Calculated properties

HISS gives fluorine substituting for oxygen in amorphous indium gallium oxide with In:Ga = 1:5 (mean over sites) (remark: a learned potential made the glass; not checked against measurements; some of its traps are shallow in r2SCAN, and may ionise in a larger cell) an E$_{CBM}$ - E(+/−) of -0.18 eV.